amorphous SiO2 with 4.1 OH per nm², reaction [CHO2]* + Ru(EtCp)2 → EtCp* + [CHO2]Ru(EtCp) (Ru(EtCp)2 = bis(ethylcyclopentadienyl)ruthenium) at a full inhibitor layer of HCOOH (bound by HCOOH + OH* → CHO2* + H2O; 4.1 per nm²), less one molecule per cell,, 1.45 nm² cell, gas at 10 Pa; transition-state theory on r2SCAN+rVV10 (remark: not checked against measurements; from a constrained structure, not a true saddle; one patch of a glass that a learned potential made; the constraint may raise the top; the separated products may be too high; the slab has a lower form; with estimated vibrations); log10(r_net / s⁻¹) per site at 150 °C, competing reactions neglected -37.4; log10(r_net / s⁻¹) per site at 250 °C, competing reactions neglected -30.9; log10(r_net / s⁻¹) per site at 350 °C, competing reactions neglected -26.5
bare Cu(111), reaction [C4H9O3P]H* + Hf(NMe2)4 → [C4H9O3P]Hf(NMe2)3* + HNMe2 (Hf(NMe2)4 = tetrakis(dimethylamido)hafnium) at a full inhibitor layer of butylphosphonic acid (bound by BuPO3H2 → PC4H10O3* + ½ H2; 5.4 per nm²), 1.48 nm² cell, gas at 10 Pa; transition-state theory on optB88-vdW//r2SCAN+rVV10 (remark: not checked against measurements; from a constrained structure, not a true saddle; the final products' energy is unknown; with estimated vibrations); log10(r_net / s⁻¹) per site at 150 °C, competing reactions neglected -28.5; log10(r_net / s⁻¹) per site at 250 °C, competing reactions neglected -24.1; log10(r_net / s⁻¹) per site at 350 °C, competing reactions neglected -21.1